DFT results

GGA-PBEsol predicts that AgCu2Ni (11-20) (R3m) (5.3 Å thick film) (remark: doubtful) has a spin polarisation near the Fermi level of -43.80 %. GGA-PBEsol gives AsF6K (010) (C2/m) (11.5 Å thick film) an electron affinity of 3.96 eV. SCAN+rVV10 predicts that a neutral V(Se) center in NpOSe (P4/nmm) (24-atom supercell) has a net spin moment of the cell of 26 μB and a largest spin moment on one atom of 3.552 μB. GGA-PBEsol gives a S(As) center (next to 2 Cu and 2 Ge) in As3CuGe2 (Cm) (1 in every 15 substituted) a density of states within about 0.4 eV of the Fermi level of 0.193 states/eV per atom. MS0 gives Au4Pd3 (010) (Immm) (7.9 Å thick film) a density of states within about 0.2 eV of the Fermi level of 0.752 states/eV per atom. DFT-LDA gives AgCu2S8Ti3 (R-3m) a density of states within about 0.4 eV of the Fermi level of 0.409 states/eV per atom and an energy of mixing from Ti3Cu3S8 and Ti3Ag3S8 in the R-3m structure of -2.753 meV/atom. GGA-PBEsol predicts that the (11-20) surface of Ti2Ru4PtAl3 (R3m) (8.5 Å film) has a density of states within about 0.2 eV of the Fermi level of 0.622 states/eV per atom. SevenNet-l3i5 (machine-learned potential) gives EuF7Sn (P21) a formation energy of -2.98 eV/atom.